First-principles data

Mg₂CoWO₆ (magnesium cobalt tungsten oxide) (#12) / r2SCAN+U / formation energy -2.27 eV/atom
CuMoTe₂S₆ (#11) / r2SCAN+rVV10 / cell volume per atom 20.7 A^3/atom
Ca₃MnGe₄As₂ (#164) / r2SCAN / bulk elastic modulus 53 GPa
AuNbSbTe4 (Cc) / r2SCAN+rVV10 / theoretical density 7.45 g/cm3 / E_compound − E_competing phases 83 meV/atom / cohesion energy 3.56 eV/atom / density of states at the Fermi level 0.37 per eV per atom
PtIrBr₇ (platinum iridium bromide) (#65) / r2SCAN+rVV10 (remark: the magnetic order is undecided) / net spin moment 0.09 Bohr magnetons per atom
Co4Rh3Pt (Fmm2) / r2SCAN / formation energy -0.02 eV/atom
SrTiO (strontium titanium oxide) (#129) / r2SCAN / net spin moment 0.00 Bohr magnetons per atom
NaCl-type CdTe / HSE06 with spin-orbit coupling / SOC-induced band gap narrowing (HSE06) 0.00 eV
MgGa₂SiO₆ (#14) / r2SCAN / calculated Eg (direct) 3.77 eV
MgRu₂Te₅ (magnesium ruthenium telluride) (#140) / r2SCAN+rVV10 / net spin moment 0.00 Bohr magnetons per atom
Y₁₁Sb₅O₂₈ (#6) / r2SCAN / bulk elastic modulus 150 GPa
Ta₂Ni₈Cu₂Zn₅Al₃ (#160), element: Cu / r2SCAN / principal component of the electric field gradient at the copper nucleus 1.36 10²¹ V/m² / asymmetry parameter of the electric field gradient at the copper site 0.00 / quadrupolar coupling constant CQ of copper-63 7.23 MHz / quadrupole resonance frequency ν_NQR of ⁶³Cu 3.61 MHz
Co₃(BO₃)₂ (#58) / r2SCAN+U (remark: the magnetic order is undecided) / net spin moment 0.27 Bohr magnetons per atom
Li₃Mg₂OsO₆ (lithium magnesium osmium oxide) (#70) / HSE06 / calculated Eg (direct) 2.88 eV / theoretical density 5.46 g/cm3 / E_compound − E_competing phases -20 meV/atom
Mn₂VS₃ (manganese vanadium sulfide) (#63) / r2SCAN+rVV10 / cell volume per atom 16.4 A^3/atom
wurtzite LiBr (P63mc) / r2SCAN / formation energy -1.74 eV/atom; vs measured: LiBr (NaCl type, Fm-3m): formation enthalpy -83.9 kcal/mol (298 K)
Mn₅Ga₃Ge₂ (manganese gallium germanide) (#63) / r2SCAN / bulk elastic modulus 64 GPa
MnCr₂VTe₆ (manganese chromium vanadium telluride) (#141) / r2SCAN / net spin moment 1.20 Bohr magnetons per atom
MnVO₃ (manganese vanadium oxide) (#2) / r2SCAN+U / formation energy -2.33 eV/atom
ZnSi3P2 (I-4m2) / LAK / modulus of elasticity in shear 66 GPa / Young's modulus 159 GPa
Ba₄CuN₃ (barium copper nitride) (#14) / r2SCAN / theoretical density 5.42 g/cm3 / E_compound − E_competing phases 63 meV/atom / cohesion energy 3.82 eV/atom
Cs2CeF6 (C2/c) / r2SCAN+rVV10 / modulus of elasticity in shear 16.5 GPa / Young's modulus 43.5 GPa
Cu2GaGe (P3m1) / r2SCAN / net spin moment 0.00 Bohr magnetons per atom
Mn₃MoO₆ (manganese molybdenum oxide) (#146) / r2SCAN / formation energy -2.04 eV/atom